Simulation summary

Q: What does r2SCAN + T-matrix and Boltzmann transport give for the O vacancy in indium gallium zinc oxide (ZnInGaO₄) (#160) (1×10^20 uncharged defects per cm³ at oxygen positions with 3 Ga and 1 Zn in the first shell, ordered lattice) (remark: this method missed its lab check; the real, disordered material conducts heat much less well; a lower structure may have been missed; this charge state may not be the stable one)?
A: The mean defect-induced phonon scattering rate at 0.5 THz is 0.012 ns⁻¹, the mean defect-induced phonon scattering rate at 1 THz is 0.20 ns⁻¹, the mean defect-induced phonon scattering rate at 1.5 THz is 1.1 ns⁻¹ and the mean defect-induced phonon scattering rate at 2 THz is 5.2 ns⁻¹.